Relaxed structures from a DFT study of the reaction Si-O + NH3 → Si-NH2 + H-O of one molecule with one Si-O bond in densified amorphous SiO2

They can include metastable forms, forms that only their symmetry keeps from distorting, and reference structures, such as a clean host or a free molecule. Many lattices were held, and may come from another functional. Learned potentials proposed many of the starting structures, and made any amorphous part.

A cell of the film with the gas or its products, at a minimum along the reaction's path (3 H, 1 N, 80 O and 40 Si atoms), relaxed in r2SCAN+rVV10:
124
Lattice="11.391 0.0781 -0.3964 0.078 11.807 0.0343 -0.3978 0.0346 11.3801" pbc="T T T"
Si 10.948 4.023 -0.16
Si 7.097 1.13 -0.114
O 3.074 8.976 0.15
Si 4.265 0.921 0.22
O 11.202 2.457 0.245
Si 6.637 4.089 0.22
Si 2.431 5.059 0.209
O 7.744 5.286 0.208
O 7.421 2.666 0.311
Si 10.662 10.679 0.385
Si 4.508 9.639 0.557
O 0.866 10.338 0.71
O 4.173 11.199 0.741
O 9.876 9.441 1.044
O 3.023 3.86 1.103
O 2.417 6.404 1.094
O 7.238 11.851 1.134
O 10.179 0.202 1.18
O 10.441 4.731 1.204
O 5.635 4.202 1.484
Si 10.779 1.637 1.584
O 4.564 1.812 1.56
Si 4.317 3.362 1.927
O 5.112 8.971 1.904
O 8.728 7.46 2.257
O 9.718 2.541 2.41
O 6.272 6.639 2.535
Si 9.238 8.98 2.456
Si 9.798 4.158 2.589
Si 2.36 6.83 2.646
O 1.219 7.972 2.74
Si 7.156 11.369 2.672
O 0.719 1.326 2.839
O 8.349 4.841 2.776
O 8.019 9.988 2.851
Si 7.807 6.349 2.999
Si 5.283 7.839 3.038
O 5.641 11.177 3.233
O 3.042 0.299 3.263
O 3.782 7.305 3.25
O 7.736 0.771 3.49
O 4.016 3.621 3.489
O 2.057 5.519 3.538
O 0.955 10.538 3.476
O 10.426 8.956 3.576
Si 1.488 0.21 3.696
O 10.735 4.488 3.862
Si 0.652 8.997 3.864
Si 4.309 11.391 4.12
Si 2.964 4.468 4.388
O 5.947 8.322 4.461
O 7.897 6.58 4.598
O 3.615 10.013 4.662
O 1.813 3.494 4.962
Si 7.987 0.773 5.072
O 1.46 8.585 5.217
O 9.483 0.247 5.346
O 1.341 0.532 5.254
O 4.576 0.461 5.407
Si 0.31 3.869 5.438
O 3.801 5.209 5.543
Si 6.889 7.463 5.5
O 7.685 2.216 5.74
O 11.126 2.563 5.657
O 7.096 11.472 5.806
Si 2.762 9.306 5.851
O 10.136 7.139 6.314
O 5.983 6.463 6.369
Si 0.777 1.313 6.531
O 7.819 8.403 6.455
O 5.798 3.834 6.557
O 0.435 5.038 6.565
Si 4.981 5.23 6.643
O 3.838 8.341 6.623
O 10.126 9.779 6.566
Si 5.716 11.828 6.587
Si 10.017 11.37 6.772
Si 6.761 2.639 7.016
Si 9.366 8.41 6.96
O 2.158 10.312 6.981
Si 10.721 5.838 7.079
O 5.248 10.494 7.332
O 9.576 4.717 7.374
O -0.047 0.221 7.462
O 5.924 1.318 7.489
O 1.878 1.975 7.46
Si 4.634 9.077 7.839
O 8.959 11.711 7.954
O 4.355 5.387 8.117
O 7.699 3.12 8.244
Si 8.65 4.347 8.645
O 5.78 8.251 8.595
O 9.517 8.277 8.588
Si 2.439 10.575 8.562
O 2.962 0.226 8.75
O -0.124 6.272 8.923
O 3.374 3.079 8.991
O 7.783 5.667 9.047
O 3.527 9.443 8.951
H 0.079 1.147 9.133
Si 2.413 1.757 9.078
H 0.175 2.781 9.157
Si 4.002 4.486 9.407
O 7.404 10.119 9.435
Si 8.478 11.309 9.441
Si 10.531 7.403 9.537
N 0.59 1.935 9.554
O 1.223 10.281 9.589
O 9.558 3.955 9.939
Si 6.446 8.924 9.922
O 7.785 0.789 10.141
O 5.368 4.229 10.245
O 9.81 10.86 10.228
O 2.948 5.347 10.292
Si 7.974 6.362 10.514
H 0.431 1.924 10.566
O 9.58 6.66 10.638
O 5.205 1.067 10.669
O 7.224 7.76 10.692
O 0.276 8.138 10.714
O 2.623 1.522 10.788
O 5.319 9.515 10.889
Si 1.209 9.434 10.984
O 0.542 4.646 11.134

A cell of the film with the gas or its products, at a minimum along the reaction's path (3 H, 1 N, 80 O and 40 Si atoms), relaxed in r2SCAN+rVV10:
124
Lattice="11.391 0.0781 -0.3964 0.078 11.807 0.0343 -0.3978 0.0346 11.3801" pbc="T T T"
Si 10.93 3.973 -0.21
Si 6.892 1.084 -0.119
O 11.096 2.394 0.139
O 3.072 9.004 0.147
O 2.621 1.051 0.179
Si 6.639 4.049 0.197
Si 2.461 4.989 0.249
O 7.765 5.221 0.172
O 7.352 2.595 0.28
Si 10.581 10.656 0.348
Si 4.145 0.818 0.556
Si 4.538 9.562 0.603
O 0.769 10.264 0.654
O 9.78 9.399 0.967
O 4.3 11.084 1.013
O 3.059 3.759 1.109
O 10.36 4.672 1.137
O 2.594 6.351 1.111
O 7.131 11.809 1.122
O 10.127 0.15 1.202
Si 10.748 1.604 1.508
O 5.639 4.197 1.456
O 4.642 1.785 1.786
O 5.168 8.813 1.887
Si 4.362 3.357 1.99
O 8.684 7.426 2.275
O 9.731 2.501 2.405
Si 9.2 8.953 2.411
Si 9.779 4.12 2.548
O 0.736 1.312 2.693
O 6.251 6.529 2.652
Si 2.408 6.814 2.651
O 1.236 7.919 2.721
Si 7.12 11.337 2.667
O 8.334 4.796 2.792
O 7.993 9.963 2.829
Si 7.81 6.3 3.054
Si 5.301 7.775 3.101
O 3.022 0.337 3.315
O 3.78 7.311 3.348
O 1.013 10.481 3.272
O 5.635 11.126 3.299
O 7.737 0.745 3.451
O 4.075 3.714 3.53
O 2.052 5.515 3.53
O 10.427 8.969 3.49
Si 1.438 0.172 3.567
O 10.739 4.516 3.786
Si 0.653 8.996 3.789
Si 4.291 11.404 4.145
Si 2.959 4.49 4.403
O 5.99 8.321 4.488
O 7.941 6.558 4.649
O 3.589 10.037 4.691
O 1.794 3.49 4.897
Si 7.977 0.79 5.033
O 1.032 0.382 5.101
O 1.395 8.693 5.211
O 9.473 0.298 5.365
O 4.567 0.488 5.419
Si 0.297 3.895 5.369
Si 6.928 7.462 5.532
O 11.081 2.603 5.59
O 3.744 5.227 5.598
O 7.634 2.24 5.667
O 7.099 11.484 5.776
Si 2.694 9.39 5.877
O 10.216 7.213 6.296
Si 0.656 1.273 6.366
O 5.969 6.485 6.373
O 0.436 5.051 6.507
O 7.855 8.394 6.494
O 5.778 3.858 6.558
Si 4.969 5.256 6.649
O 10.122 9.848 6.603
Si 5.732 11.843 6.567
O 3.723 8.404 6.686
Si 9.986 11.439 6.812
O 2.016 1.872 6.99
Si 6.756 2.656 6.976
Si 10.723 5.858 7.025
Si 9.412 8.448 6.976
O 2.15 10.454 6.997
O 9.525 4.781 7.256
O 5.271 10.507 7.31
O -0.084 0.326 7.488
O 5.927 1.336 7.468
Si 4.582 9.144 7.857
O 8.878 11.757 7.95
O 4.351 5.417 8.13
O 7.729 3.12 8.181
Si 2.397 1.907 8.552
Si 8.673 4.361 8.564
O 5.672 8.236 8.6
O 9.581 8.275 8.594
Si 2.378 10.683 8.596
O 3.546 2.995 8.823
O 2.803 0.374 8.881
O -0.136 6.202 8.905
O 7.785 5.654 9.01
O 3.542 9.635 8.984
Si 4.034 4.44 9.365
O 7.403 10.012 9.361
Si 8.357 11.302 9.41
H 0.235 1.788 9.504
N 1.068 2.372 9.527
H 0.805 3.353 9.475
Si 10.557 7.352 9.531
O 1.171 10.242 9.568
O 9.625 3.987 9.824
Si 6.411 8.872 9.906
O 7.469 0.699 10.055
O 5.376 4.202 10.219
O 9.696 10.944 10.221
O 2.892 5.164 10.254
Si 7.972 6.322 10.488
O 9.569 6.653 10.625
O 7.167 7.689 10.668
O 0.341 8.045 10.696
O 4.926 1.11 10.816
O 5.325 9.506 10.897
H 1.776 1.762 10.995
Si 1.191 9.401 10.967
O 0.533 4.683 11.251

A cell of the film after the reaction (3 H, 1 N, 80 O and 40 Si atoms), relaxed in r2SCAN+rVV10:
124
Lattice="11.391 0.0781 -0.3964 0.078 11.807 0.0343 -0.3978 0.0346 11.3801" pbc="T T T"
Si 10.956 3.991 -0.202
Si 6.99 1.093 -0.101
O 2.769 1.318 -0.022
O 11.169 2.417 0.177
Si 6.645 4.053 0.213
O 7.75 5.241 0.187
O 3.07 8.966 0.153
O 7.386 2.612 0.332
Si 2.462 5.026 0.275
H 2.434 2.123 0.408
Si 10.616 10.642 0.368
Si 4.232 0.851 0.489
Si 4.517 9.563 0.608
O 0.813 10.279 0.673
O 4.226 11.111 0.904
O 9.833 9.396 1.027
O 3.029 3.756 1.136
O 7.179 11.805 1.134
O 10.152 0.162 1.181
O 10.363 4.664 1.155
O 2.615 6.36 1.17
Si 10.771 1.607 1.523
O 5.628 4.217 1.464
O 4.654 1.8 1.757
O 5.103 8.866 1.942
Si 4.364 3.369 2.001
O 8.708 7.421 2.317
O 9.743 2.49 2.414
Si 9.224 8.947 2.456
Si 9.775 4.114 2.56
O 6.258 6.573 2.628
O 0.766 1.3 2.697
Si 2.411 6.814 2.707
Si 7.145 11.335 2.68
O 8.326 4.791 2.793
O 1.248 7.93 2.767
O 8.009 9.959 2.854
Si 7.804 6.297 3.064
Si 5.293 7.792 3.123
O 3.046 0.303 3.279
O 0.99 10.493 3.332
O 5.641 11.135 3.269
O 3.79 7.291 3.402
O 7.743 0.748 3.469
O 4.06 3.699 3.54
Si 1.468 0.173 3.594
O 2.039 5.51 3.572
O 10.434 8.958 3.552
O 10.722 4.491 3.816
Si 0.657 8.997 3.841
Si 4.308 11.392 4.141
Si 2.943 4.467 4.427
O 5.989 8.314 4.515
O 7.898 6.516 4.667
O 3.607 10.03 4.702
O 1.781 3.456 4.902
O 1.153 0.439 5.133
Si 7.991 0.773 5.052
O 1.413 8.692 5.252
O 9.48 0.252 5.358
O 4.579 0.485 5.41
Si 0.287 3.863 5.392
O 11.078 2.568 5.617
O 3.734 5.19 5.621
Si 6.904 7.432 5.56
O 7.668 2.221 5.7
O 7.099 11.473 5.785
Si 2.72 9.388 5.901
O 10.198 7.164 6.314
Si 0.695 1.269 6.414
O 5.937 6.466 6.406
O 5.794 3.836 6.549
O 0.44 5.02 6.527
O 7.844 8.356 6.516
O 10.117 9.798 6.594
Si 5.732 11.839 6.573
Si 4.957 5.216 6.674
O 3.742 8.398 6.71
Si 10.006 11.391 6.801
Si 6.769 2.642 6.993
Si 9.403 8.407 6.988
O 2.189 10.458 7.016
O 1.978 1.928 7.125
Si 10.737 5.827 7.056
O 9.553 4.738 7.305
O 5.269 10.506 7.316
O -0.054 0.248 7.454
O 5.934 1.325 7.48
Si 4.592 9.146 7.882
O 8.915 11.72 7.955
O 4.327 5.327 8.149
O 7.721 3.113 8.211
Si 8.669 4.348 8.601
O 5.688 8.244 8.626
O 9.575 8.257 8.609
Si 2.38 10.676 8.622
Si 2.257 1.892 8.729
H 0.034 2.599 8.827
O -0.119 6.206 8.921
O 2.774 0.358 8.951
O 3.445 2.951 9.014
O 7.784 5.653 9.021
O 3.559 9.639 9.013
Si 4.007 4.4 9.423
O 7.38 10.057 9.398
Si 8.406 11.292 9.426
N 0.786 2.329 9.454
Si 10.556 7.34 9.548
O 1.166 10.185 9.564
O 9.594 3.976 9.879
Si 6.422 8.883 9.932
O 7.606 0.734 10.098
H 0.418 1.771 10.214
O 5.385 4.162 10.234
O 9.728 10.866 10.234
O 2.952 5.23 10.328
Si 7.976 6.324 10.498
O 9.574 6.632 10.64
O 7.206 7.711 10.678
O 0.32 8.033 10.744
O 5.041 1.088 10.791
O 5.336 9.478 10.946
Si 1.192 9.377 10.978
O 0.536 4.741 11.289

A cell of the film after the reaction (3 H, 1 N, 80 O and 40 Si atoms), relaxed in r2SCAN+rVV10:
124
Lattice="11.6234 0.0906 0.259 0.0904 11.5433 0.0613 0.2577 0.0602 11.6599" pbc="T T T"
O 2.333 9.108 0.107
Si 0.777 8.587 0.188
O 4.154 6.795 0.821
O 5.388 4.043 0.921
O 1.035 3.139 1.025
O 9.603 5.813 1.116
O 8.278 1.321 1.168
O 6.948 9.425 1.275
Si 3.574 0.448 1.386
O 4.758 1.557 1.526
O 0.54 7.627 1.462
Si 4.765 3.087 2.079
O 4.126 10.587 2.062
O 2.268 1.034 2.155
O 9.643 3.377 2.217
Si 1.816 2.588 2.316
Si 9.254 4.946 2.437
Si 9.102 1.879 2.454
O 3.216 3.434 2.463
Si 4.173 6.799 2.456
O 9.169 9.901 2.59
O 10.279 0.77 2.713
O 7.662 5.028 2.684
Si 7.536 9.787 2.741
O 2.63 6.448 2.83
Si 1.405 7.513 2.832
O 2.021 9.004 2.949
O 4.497 8.278 3.058
Si 3.517 9.563 3.131
O 5.244 5.848 3.188
O 5.707 3.341 3.382
O 0.768 2.663 3.544
Si 10.082 10.883 3.512
O 6.976 11.168 3.456
Si 6.395 4.801 3.655
O 10.033 5.566 3.705
O 8.118 1.891 3.774
O 7.153 8.609 3.787
O 0.474 7.03 4.026
O 11.383 10.213 4.162
Si 7.7 0.508 4.535
O 3.412 10.41 4.485
O 9.163 11.227 4.81
Si 10.804 6.393 4.856
Si 0.886 2.074 5.05
O 0.909 0.464 5.151
O 6.954 4.958 5.168
Si 6.592 8.734 5.294
Si 0.33 10.543 5.371
O 2.339 2.605 5.502
O 9.912 7.584 5.49
O 5.63 9.987 5.593
O 5.845 7.373 5.719
O 4.355 0.844 5.773
O 1.29 9.347 5.845
Si 4.252 10.796 5.788
O 7.109 0.64 6.03
O 11.197 5.362 6.042
O 11.299 2.731 6.22
O 3.401 7.901 6.318
O 7.837 8.932 6.304
Si 3.593 2.131 6.374
O 4.667 3.335 6.401
O 8.989 3.97 6.546
Si 7.716 4.973 6.606
Si 10.593 4.064 6.8
Si 8.957 7.862 6.761
O 10.868 10.745 6.804
Si 4.784 7.344 6.94
Si 2.426 9.03 6.923
O 8.276 6.427 7.12
O 3.383 10.342 7.093
O 4.443 5.839 7.31
Si 7.204 0.204 7.599
Si 5.024 4.382 7.584
O 6.635 4.486 7.711
O 3.003 1.793 7.853
O 9.719 8.643 7.973
Si 10.071 10.247 8.099
O 8.729 11.168 8.133
O 5.38 8.189 8.195
O 6.165 10.696 8.159
O 1.805 8.467 8.287
O 6.927 1.576 8.422
O 10.862 4.185 8.393
O 0.89 6.021 8.692
O 4.209 3.868 8.876
Si 5.699 9.481 9.134
Si 3.51 2.45 9.235
H 9.258 1.421 9.318
Si 1.68 7.272 9.355
O 10.931 10.531 9.422
Si 11.318 5.193 9.577
O 4.7 1.561 9.838
O 1.832 10.746 9.85
Si 6.279 1.808 9.894
O 4.352 9.87 9.908
O 3.165 6.975 9.956
O 10.01 5.984 10.124
O 6.85 9.175 10.243
N 9.269 1.674 10.303
O 2.349 2.676 10.299
O 6.706 3.298 10.348
H 9.068 2.668 10.387
O 5.288 5.576 10.486
O 0.318 4.304 10.572
O 0.719 7.713 10.566
Si 11.913 11.023 10.622
H 10.789 1.438 10.75
Si 3.107 10.37 10.774
O 6.798 0.719 10.968
O 11.649 0.998 11.015
Si 3.892 6.103 11.121
Si 6.364 4.615 11.214
Si 1.687 3.8 11.251
O 8.84 10.643 11.319
Si 8.367 0.677 11.384
O 7.726 5.454 11.379
Si 9.092 6.331 11.42
O 3.412 0.147 11.545
O 2.796 4.965 11.491
O 8.784 7.925 11.451
Si 7.913 9.293 11.465
O 11.719 10.045 11.943

A cell of the film with the gas or its products, at a minimum along the reaction's path (3 H, 1 N, 80 O and 40 Si atoms), relaxed in r2SCAN+rVV10:
124
Lattice="11.391 0.0781 -0.3964 0.078 11.807 0.0343 -0.3978 0.0346 11.3801" pbc="T T T"
Si 10.912 3.866 -0.258
Si 6.972 1.077 -0.137
O 11.145 2.311 0.149
Si 2.334 5.016 0.132
O 3.044 8.939 0.118
Si 6.613 4.05 0.195
O 7.726 5.232 0.171
Si 4.127 0.88 0.329
O 7.346 2.604 0.275
Si 10.616 10.632 0.362
Si 4.47 9.605 0.543
O 0.823 10.306 0.685
O 4.076 11.151 0.803
O 2.281 6.387 0.981
O 9.842 9.371 1.002
O 2.976 3.868 1.061
O 10.43 4.603 1.126
O 7.129 11.799 1.107
O 10.131 0.112 1.212
Si 10.747 1.564 1.532
O 5.595 4.146 1.453
O 4.404 1.798 1.638
Si 4.246 3.382 1.915
O 5.105 8.94 1.874
O 9.653 2.458 2.336
O 8.732 7.394 2.251
Si 9.211 8.927 2.42
Si 9.75 4.069 2.51
O 6.267 6.593 2.461
Si 2.291 6.863 2.522
Si 7.106 11.302 2.644
O 8.308 4.776 2.696
O 1.222 8.058 2.671
O 0.67 1.309 2.833
O 7.956 9.909 2.795
Si 7.79 6.282 2.956
Si 5.263 7.77 2.971
O 3.762 7.213 3.097
O 5.58 11.158 3.212
O 7.742 0.681 3.446
O 2.95 0.352 3.468
O 3.939 3.716 3.46
O 1.931 5.601 3.459
O 10.399 8.934 3.541
O 0.924 10.553 3.531
Si 1.356 0.248 3.836
O 10.609 4.383 3.844
Si 0.623 9.006 3.852
Si 4.26 11.329 4.128
Si 2.851 4.576 4.303
O 5.879 8.218 4.425
O 7.839 6.487 4.562
O 3.601 9.918 4.613
O 1.705 3.578 4.833
Si 8.005 0.744 5.025
O 1.428 8.541 5.2
O 4.607 0.329 5.438
O 9.512 0.338 5.372
O 1.055 0.569 5.357
Si 0.228 3.893 5.429
H 2.839 2.008 5.517
O 3.685 5.24 5.511
Si 6.839 7.378 5.465
O 7.59 2.188 5.634
Si 2.741 9.252 5.823
O 7.158 11.398 5.758
O -0.183 2.591 6.271
O 5.941 6.369 6.345
O 10.074 7.167 6.268
O 7.734 8.345 6.42
N 2.652 1.958 6.513
O 5.632 3.719 6.455
O 0.393 5.144 6.459
O 10.014 9.795 6.504
Si 4.901 5.166 6.578
O 3.801 8.293 6.628
Si 5.803 11.715 6.57
Si 0.807 1.405 6.833
Si 10.026 11.389 6.778
H 3.304 1.27 6.891
Si 6.697 2.6 6.929
H 2.887 2.853 6.942
Si 9.288 8.421 6.92
O 2.201 10.325 6.927
Si 10.674 5.869 7.026
O 9.528 4.75 7.309
O 5.325 10.391 7.316
O 5.931 1.243 7.446
O -0.012 0.109 7.509
Si 4.615 9.027 7.836
O 8.912 11.697 7.934
O 7.619 3.156 8.128
O 4.265 5.257 8.054
O 1.076 2.019 8.46
O 9.455 8.28 8.547
Si 2.416 10.592 8.518
Si 8.616 4.337 8.576
O 5.703 8.163 8.633
O 2.958 0.276 8.653
O -0.166 6.291 8.871
O 3.522 9.488 8.927
O 3.437 2.926 9.019
O 7.748 5.655 9.012
Si 2.399 1.693 9.295
Si 3.975 4.41 9.389
O 7.375 10.04 9.383
Si 8.415 11.272 9.405
Si 10.477 7.407 9.488
O 1.243 10.308 9.582
O 9.474 3.9 9.88
Si 6.407 8.878 9.923
O 7.601 0.71 10.078
O 5.341 4.224 10.223
O 2.88 5.258 10.221
O 9.729 10.848 10.225
Si 7.945 6.328 10.486
O 9.543 6.661 10.6
O 0.234 8.153 10.64
O 5.029 1.079 10.735
O 7.163 7.71 10.711
O 2.406 1.419 10.901
O 5.288 9.538 10.873
O 0.485 4.542 11.045
Si 1.178 9.427 10.952

A cell of the film with the gas or its products, at a minimum along the reaction's path (3 H, 1 N, 80 O and 40 Si atoms), relaxed in r2SCAN+rVV10:
124
Lattice="11.391 0.0781 -0.3964 0.078 11.807 0.0343 -0.3978 0.0346 11.3801" pbc="T T T"
Si 11.074 3.916 -0.211
Si 4.032 0.871 0.023
O 7.308 2.568 0.101
Si 2.394 5.204 0.087
O 3.005 8.908 0.072
Si 6.623 4.032 0.187
O 7.816 5.139 0.21
Si 10.635 10.717 0.3
Si 4.417 9.594 0.493
O 4.043 11.156 0.605
O 0.034 2.34 0.718
O 0.835 10.345 0.664
O 3.098 4.019 0.903
O 9.823 9.489 0.959
O 7.04 11.801 1.008
O 10.197 0.22 1.137
O 10.521 4.703 1.116
O 2.222 6.459 1.076
O 4.256 1.779 1.362
O 5.677 4.021 1.505
Si 10.8 1.637 1.601
Si 4.233 3.332 1.793
O 4.987 8.989 1.887
O 8.705 7.474 2.138
O 9.639 2.559 2.268
O 6.249 6.649 2.417
Si 9.185 9 2.357
Si 9.799 4.164 2.473
Si 2.272 6.862 2.629
Si 7.033 11.339 2.553
O 8.369 4.872 2.697
O 1.219 8.092 2.747
O 7.914 9.965 2.733
Si 7.791 6.366 2.885
Si 5.228 7.81 2.958
O 0.534 1.335 3.128
O 3.756 7.209 3.176
O 5.521 11.203 3.165
O 7.692 0.739 3.321
O 3.846 3.559 3.344
O 2.903 0.34 3.45
O 1.972 5.548 3.539
O 10.354 8.965 3.502
O 10.712 4.445 3.779
O 0.868 10.607 3.847
Si 0.584 9.012 3.932
Si 1.379 0.301 4.018
Si 4.215 11.318 4.113
Si 2.89 4.446 4.303
O 5.878 8.291 4.387
O 7.867 6.606 4.482
O 3.545 9.91 4.61
Si 7.985 0.721 4.893
O 1.761 3.484 4.963
O 9.452 0.154 5.228
O 1.407 8.428 5.225
O 4.541 0.311 5.438
Si 0.237 3.859 5.397
Si 6.844 7.441 5.404
O 3.846 5.049 5.458
O 1.369 0.749 5.585
O 7.722 2.163 5.586
O 7.088 11.409 5.597
O 10.979 2.614 5.685
Si 2.708 9.194 5.82
H 3.214 1.63 6.33
O 5.974 6.404 6.268
O 10.023 7.035 6.254
O 7.737 8.371 6.392
O 10.072 9.663 6.417
O 0.424 5.055 6.486
Si 5.793 11.706 6.511
O 5.894 3.78 6.568
Si 5.019 5.157 6.571
O 3.828 8.29 6.602
Si 9.865 11.232 6.681
Si 0.464 1.373 6.812
H 3.014 3.197 6.809
Si 6.894 2.562 6.924
Si 9.289 8.329 6.881
O 2.063 10.197 6.919
Si 10.715 5.802 7.046
O 11.109 0.197 7.111
N 3.405 2.297 7.081
H 4.414 2.385 7.133
O 5.411 10.365 7.283
O 6.027 1.236 7.365
O 9.641 4.638 7.385
Si 4.647 9.025 7.805
O 8.721 11.449 7.815
O 4.327 5.329 8.013
O 1.144 2.077 8.103
O 7.838 2.96 8.162
O 3.002 0.241 8.366
O 9.44 8.242 8.506
Si 2.429 10.59 8.456
Si 8.745 4.199 8.648
O 5.706 8.122 8.596
Si 2.608 1.811 8.814
O -0.12 6.317 8.848
O 3.56 9.514 8.883
O 7.805 5.478 9.038
O 3.238 3.264 9.287
Si 3.96 4.67 9.44
Si 8.38 11.168 9.37
Si 10.481 7.407 9.462
O 7.401 9.911 9.511
O 1.269 10.343 9.548
Si 6.383 8.756 9.938
O 7.578 0.638 9.982
O 9.609 3.796 9.954
O 9.765 10.904 10.148
O 2.942 5.671 10.224
O 5.324 4.433 10.277
O 5.012 1.047 10.52
O 2.41 1.331 10.456
Si 7.977 6.221 10.483
O 9.556 6.637 10.561
O 0.19 8.206 10.612
O 7.109 7.547 10.681
O 5.265 9.393 10.888
Si 1.167 9.461 10.911
O 0.564 4.664 10.996
Si 6.521 1.077 11.105

A cell of the film with the gas or its products, at a minimum along the reaction's path (3 H, 1 N, 80 O and 40 Si atoms), relaxed in r2SCAN+rVV10:
124
Lattice="11.391 0.0781 -0.3964 0.078 11.807 0.0343 -0.3978 0.0346 11.3801" pbc="T T T"
Si 10.977 3.903 -0.308
Si 7.055 1.085 -0.158
O 11.144 2.34 0.077
O 7.743 5.242 0.149
O 3.063 8.942 0.068
Si 4.224 0.898 0.228
Si 6.646 4.043 0.181
Si 2.433 5.01 0.173
O 7.408 2.61 0.282
Si 10.64 10.606 0.303
Si 4.483 9.608 0.508
O 0.84 10.263 0.606
O 4.136 11.165 0.718
O 2.485 6.374 1.038
O 9.867 9.36 0.971
O 10.156 0.11 1.122
O 3.02 3.832 1.102
O 10.412 4.608 1.061
O 7.205 11.793 1.077
Si 10.769 1.566 1.433
O 5.637 4.168 1.44
O 4.57 1.777 1.567
Si 4.324 3.334 1.901
O 5.073 8.936 1.863
O 8.752 7.394 2.235
O 9.732 2.45 2.323
Si 9.238 8.924 2.391
Si 9.784 4.072 2.453
O 6.282 6.61 2.471
O 0.746 1.272 2.648
Si 2.381 6.788 2.587
Si 7.16 11.313 2.614
O 8.347 4.776 2.696
O 1.221 7.905 2.693
O 8.003 9.92 2.779
Si 7.81 6.282 2.946
Si 5.286 7.799 2.986
O 3.042 0.296 3.241
O 3.793 7.248 3.23
O 5.647 11.152 3.2
O 1 10.465 3.297
O 7.778 0.703 3.417
Si 1.463 0.153 3.533
O 4.039 3.605 3.47
O 2.048 5.481 3.475
O 10.431 8.948 3.509
O 10.716 4.415 3.742
Si 0.654 8.963 3.78
Si 4.309 11.365 4.07
Si 2.958 4.449 4.328
O 5.958 8.283 4.407
O 7.873 6.492 4.552
O 3.619 9.986 4.604
O 1.792 3.465 4.888
Si 8.004 0.747 5
O 1.148 0.435 5.08
O 1.437 8.614 5.166
O 9.504 0.27 5.333
Si 0.277 3.861 5.336
O 4.565 0.43 5.375
Si 6.888 7.412 5.447
O 3.744 5.165 5.534
O 7.654 2.193 5.635
O 11.146 2.583 5.679
O 7.112 11.438 5.725
Si 2.747 9.317 5.8
O 10.164 7.154 6.226
O 5.951 6.435 6.315
Si 0.705 1.219 6.388
O 7.822 8.352 6.399
O 5.762 3.792 6.472
O 0.416 5.033 6.454
O 10.107 9.783 6.526
Si 5.748 11.786 6.522
Si 4.963 5.196 6.598
O 3.79 8.339 6.596
H 2.976 1.413 6.798
Si 10.017 11.371 6.763
Si 6.753 2.614 6.927
H 2.254 2.852 6.874
Si 9.371 8.396 6.905
O 2.188 10.379 6.908
Si 10.701 5.829 6.984
N 2.136 1.879 7.155
O 9.523 4.734 7.235
O 5.268 10.463 7.266
O -0.028 0.209 7.431
O 5.927 1.287 7.414
Si 4.606 9.077 7.799
O 8.926 11.701 7.908
O 7.696 3.1 8.14
O 4.351 5.323 8.078
Si 8.647 4.332 8.538
O 9.531 8.235 8.526
Si 2.36 10.566 8.524
H 0.281 2.64 8.62
O 5.722 8.217 8.557
O 2.766 0.235 8.822
O -0.144 6.212 8.84
O 3.446 2.986 8.944
O 3.522 9.507 8.906
O 7.758 5.631 8.97
Si 2.329 1.794 9.205
O 0.778 2.316 9.378
Si 4.023 4.417 9.374
O 7.367 10.074 9.351
Si 8.439 11.27 9.386
Si 10.522 7.332 9.477
O 1.136 10.103 9.463
O 9.581 3.943 9.795
Si 6.418 8.884 9.873
O 7.722 0.739 10.082
O 5.393 4.179 10.199
O 9.754 10.782 10.162
O 2.958 5.259 10.252
Si 7.955 6.314 10.443
O 9.551 6.619 10.57
O 7.195 7.71 10.628
O 5.149 1.044 10.651
O 0.279 8.015 10.687
O 2.564 1.55 10.858
Si 1.18 9.339 10.902
O 5.311 9.49 10.857
O 0.539 4.656 11.122
